| Formula | Space group | Theory | Result |
|---|---|---|---|
| monoclinic LiN5Ti4 | C2/m | r²SCAN | volumetric mass density 4.78 g/cc; energy relative to competing phases 8 meV per atom; cohesive energy 6.21 eV per atom; DOS(E_F) 0.29 per eV per atom |
| orthorhombic Ge3La5N | Pnma | r2SCAN+rVV10 | volumetric mass density 6.51 g/cc; energy relative to competing phases 22 meV per atom; cohesive energy 5.33 eV per atom; DOS(E_F) 0.13 per eV per atom |
| hexagonal GeMnTm | P-62m | r²SCAN | volumetric mass density 8.60 g/cc; energy relative to competing phases 13 meV per atom; DOS(E_F) 0.71 per eV per atom |
| orthorhombic Cu2KNbSe4 | Ama2 | r2SCAN+rVV10 | volumetric mass density 4.72 g/cc; energy relative to competing phases -3 meV per atom; cohesive energy 4.17 eV per atom |
| cubic Al6Ca4O12Se | I-43m | r²SCAN | volumetric mass density 2.64 g/cc; energy relative to competing phases 5 meV per atom; cohesive energy 6.13 eV per atom |
| orthorhombic Mn3Pd5 | Cmmm | r²SCAN | volumetric mass density 9.75 g/cc; energy relative to competing phases 2 meV per atom; cohesive energy 4.25 eV per atom; DOS(E_F) 0.29 per eV per atom |
| orthorhombic Mo2Si3Ti3 | Amm2 | r²SCAN | volumetric mass density 5.91 g/cc; energy relative to competing phases 93 meV per atom; cohesive energy 5.53 eV per atom; DOS(E_F) 0.58 per eV per atom |
| trigonal C3TaTi2 | P-3m1 | r²SCAN | volumetric mass density 8.25 g/cc; cohesive energy 7.62 eV per atom; DOS(E_F) 0.243 per eV per atom |
| BiScO3 | C2/c | r²SCAN | volumetric mass density 7.28 g/cc; energy relative to competing phases 25 meV per atom; cohesive energy 5.51 eV per atom |
| tetragonal AgGaS3Zn | I-42d | r2SCAN+rVV10 | volumetric mass density 4.57 g/cc; energy relative to competing phases 17 meV per atom; cohesive energy 3.57 eV per atom |
| monoclinic HNOTh | P21/m | r²SCAN | volumetric mass density 8.57 g/cc; energy relative to competing phases 54 meV per atom; cohesive energy 6.16 eV per atom |
| monoclinic InTe5 | Cm | r2SCAN+rVV10 | volumetric mass density 6.66 g/cc; energy relative to competing phases 97 meV per atom; cohesive energy 2.61 eV per atom; DOS(E_F) 0.62 per eV per atom |